{"formula": "CrSe2O6", "sg": "#14", "case": "transition: Curie", "xc": "r²SCAN linear response, mean field", "linear-response mean-field estimate of the Curie point [K]": 130}
{"formula": "RbMnFeS3", "sg": "C2221", "case": "transition: Curie", "xc": "r²SCAN linear response", "linear-response mean-field estimate of the Curie point [K]": 1980, "linear-response Curie–Weiss temperature ΘCW [K]": -2849, "spin-wave bandwidth (linear response) [meV]": 242}
{"formula": "Pt2MnGa", "sg": "I4/mmm", "case": "transition: Curie", "xc": "r²SCAN linear response, mean field", "linear-response mean-field estimate of the Curie point [K]": 495}
{"formula": "Fe2MnTa3", "sg": "#123", "case": "transition: Curie", "xc": "r²SCAN linear response, mean field", "linear-response mean-field estimate of the Curie point [K]": 525}
{"formula": "Co2H", "sg": "#164", "case": "transition: Curie", "xc": "r²SCAN linear response", "linear-response mean-field estimate of the Curie point [K]": 2424, "linear-response Curie–Weiss temperature ΘCW [K]": 2424, "spin-wave bandwidth (linear response) [meV]": 1176, "linear-response spin-wave stiffness constant [meV Å²]": 700}
{"formula": "FeCoRb2O4", "sg": "#7", "case": "transition: Curie", "xc": "r²SCAN linear response, mean field", "linear-response mean-field estimate of the Curie point [K]": 1423}
{"formula": "IrFe2Si", "sg": "#216", "case": "transition: Curie", "xc": "r²SCAN linear response", "linear-response mean-field estimate of the Curie point [K]": 1429, "linear-response Curie–Weiss temperature ΘCW [K]": 1324, "spin-wave bandwidth (linear response) [meV]": 579, "linear-response spin-wave stiffness constant [meV Å²]": 562}
{"formula": "Co7Al", "sg": "Im-3m", "case": "transition: Curie", "xc": "PBE linear response, mean field", "linear-response mean-field estimate of the Curie point [K]": 1631}